With r²SCAN+rVV10, we obtain for Co6Zn2CdSi3 (space group No. 65) a calculated band gap of 0.00 eV.
Calculations on ZnSnPSb (space group No. 9) with HSE06 hybrid DFT yield an electron effective mass of 0.06 electron masses.
With PET-OMat-S (machine-learned potential), we obtain for AlIn3P4 (space group No. 64) a volume of 20.5 Å³ per atom.
Calculations on a neutral vanadium-site vacancy (v_V) in vanadium(III) oxyfluoride (space group No. 92) (supercell size: 24 atoms) with r²SCAN+rVV10 yield a calculated gap between filled and empty levels of 0.095 eV.